With PET-MAD-S 1.6+D3(BJ) (machine-learned potential), we obtain for Mg4SeSTe2 in Aem2 (remark: without LO-TO splitting) a highest zone-center phonon frequency of 339 cm-1.
Calculations on K2Ge2Se5 in P21/c with r2SCAN yield a formation energy of -0.81 eV/atom.
Calculations on CoIrAgAl3 in I4/mmm with r2SCAN yield a formation energy of -0.52 eV/atom.
Calculations on CaSc2FeS6 in R-3 with AM05+U+SOC yield a net magnetic moment of 0.45 μB/atom.
Calculations on KSrGeO3F in P-6m2 with PBEsol yield a formation energy of -2.22 eV/atom.
With HSE06, we obtain for Cu2HgSnSSe3 in Amm2 a theoretical band gap of 0.00 eV.
Calculations on InAl5N5Sb in Cm with HSE06 yield a density of states within about 0.4 eV of the Fermi level of 0.106 states/eV per atom.
Calculations on Li2SnBr6 in P-31m with r²SCAN+D3(BJ) yield an elastic constant C33 of 21.34 GPa, an elastic constant C44 of 3.32 GPa and a Poisson's ratio (Hill average) of 0.268.